First-principles data

| crystal | symmetry | method | result |
|---|---|---|---|
| CrNbS$_5$ | P2$_1$/m | r2SCAN+rVV10 | elastic constant (C46) -10.8 GPa |
| O$_{24}$Ti$_{15}$V | P1 | r2SCAN+U | elastic constant (C45) 1.7 GPa; elastic constant (C46) -1.5 GPa; elastic constant (C56) -12.8 GPa |
| C$_5$H$_6$N$_2$O$_4$ | P-1 | r2SCAN+rVV10 | elastic constant (C44) 6.9 GPa; elastic constant (C55) 8.2 GPa; elastic constant (C66) 9.4 GPa; elastic constant (C14) -1.8 GPa; elastic constant (C15) 0.8 GPa; elastic constant (C16) -1.6 GPa |
| Au$_2$La$_3$Pd$_7$ | R-3m | DFT-r2SCAN | elastic constant (C11) 181 GPa; elastic constant (C12) 107 GPa; elastic constant (C13) 83.7 GPa; elastic constant (C33) 193 GPa; elastic constant (C44) 25.3 GPa; elastic constant (C14) 10.1 GPa |